Simulation summary

## PbCo2V2O8 (lead cobalt vanadium oxide) [I4_1cd]
HSE results
calculated least direct gap: 3.61 eV
calculated band gap with spin-orbit coupling: 3.56 eV

## Na2BiInS4 (sodium bismuth indium sulfide) [P2/m]
HSE results
calculated least direct gap: 2.71 eV
calculated band gap with spin-orbit coupling: 1.85 eV
calculated least direct gap with spin-orbit coupling: 2.30 eV